We ran r2SCAN+U shifted to the HSE06 gap on GdVF6 (Fm-3m) and found that its photon energy at which the direct absorption coefficient reaches 10 μm⁻¹ is 7.63 eV, its direct absorption coefficient at 589 nm is 0.00 per μm and its ideal solar cell efficiency for a 0.5 μm thick absorber with direct absorption only is 0.2 %.
We ran DFT-r2SCAN on monoclinic Cs2Pb3F8 (C2/m) and found that its mean Cs Bader volume is 37.7 Å³, its mean Pb Bader volume is 23.3 Å³ and its mean F Bader volume is 18.4 Å³.
When NdPm2SmN4 (P2/m) is calculated with DFT-HSE06 (remark: 4f levels left out), the theoretical band gap is 0.61 eV.
We ran r2SCAN+U shifted to the HSE06 gap on Cr4Zr3NbF24 (Pm) and found that its n(0) is 1.48, its high-frequency dielectric constant ε_∞ is 2.19, its refractive index n (λ = 589 nm) is 1.51, its birefringence Δn at long wavelengths is 0.031, its 589 nm birefringence is 0.048 and its photon energy at which the direct absorption coefficient reaches 1 μm⁻¹ is 2.98 eV.
When TiCoSi (P-62m) is calculated with DFT-r2SCAN, the highest spin moment in any atom-centred sphere is 0.92 μ_B.
When monoclinic Sr2Sn(OH)8 (P2_1/c) is calculated with r2SCAN+rVV10, the Sn 5s orbital occupancy per atom is 0.7, the barycentre of the filled part of the Sn 5s band referenced to the valence band edge E_v is -6.50 eV, the Sn 5p orbital occupancy per atom is 1.0, the barycentre of the filled part of the Sn 5p band referenced to the valence band edge E_v is -3.97 eV, the O 2p orbital occupancy per atom is 5.1 and the barycentre of the filled part of the O 2p band referenced to the valence band edge E_v is -2.04 eV.
We ran r2SCAN+rVV10 shifted to the HSE06 gap on SnSbBS4 (P21) and found that its theoretical absorption onset energy minus bandgap is 0.40 eV, its photon energy at which the direct absorption coefficient reaches 10 μm⁻¹ is 2.93 eV, its direct absorption coefficient at 589 nm is 0.00 per μm and its ideal solar cell efficiency for a 0.5 μm thick absorber with direct absorption only is 9.0 %.
When hexagonal La2NiGe3 (P6/mmm) is calculated with DFT-r2SCAN, the reflectance at a wavelength of 450 nm is 43 %, the reflectance at a wavelength of 550 nm is 54 %, the reflectance at a wavelength of 633 nm is 49 % and the reflectance at a wavelength of 650 nm is 49 %.
When Ba2InSn3 (Cm) is calculated with DFT-r2SCAN, the C11 is 54.2 GPa, the C12 is 33.5 GPa, the C13 is 12.3 GPa, the C22 is 77.8 GPa, the C23 is 8.3 GPa and the C33 is 89.3 GPa.
We ran r2SCAN+U on orthorhombic CuNiPdO4 (Imma) and found that its μ_0M_s is 0.16 T and its spin polarisation at the Fermi level is 100 %.
We ran r2SCAN+rVV10 on Ba2Mg2Sb2O (P63/mmc) and found that its Ba 5p orbital occupancy per atom is 6.0, its barycentre of the filled part of the Ba 5p band referenced to the valence band edge E_v is -13.05 eV, its Sb 5s orbital occupancy per atom is 1.8, its barycentre of the filled part of the Sb 5s band referenced to the valence band edge E_v is -8.28 eV, its Sb 5p orbital occupancy per atom is 4.9 and its barycentre of the filled part of the Sb 5p band referenced to the valence band edge E_v is -1.32 eV.
We ran DFT-r2SCAN on CuMgScS3 (P21/m) and found that its hole mass along the b-axis is 0.33 m₀, its m* of holes at 3° from the a-axis is 3.2 m₀ and its hole effective mass at 3 degrees from the direction perpendicular to the ab plane is 47 m₀.